PET-OMat-S (machine-learned potential) predicts that a tellurium-on-antimony substitution in In2PSb in No. 156 (under +0.5% of biaxial strain in the (0001) plane, 1 in 9) has a substitutional energy of -0.53 eV.

PBEsol predicts that a bismuth-on-silicon substitution (site 3 of 3) in ZrSiC2 in No. 156 (1 in 9) (remark: doubtful: it includes the strain energy of another functional's geometry) has a substitutional energy of 3.23 eV.